DFT results

Formula & Space group & Theory & Ca-projected mean phonon frequency [1/cm] & In-projected mean phonon frequency [1/cm] & P-projected mean phonon frequency [1/cm] \\
\hline
CaIn2P2 & R-3m & r²SCAN+rVV10 & 168 & 116 & 258 \\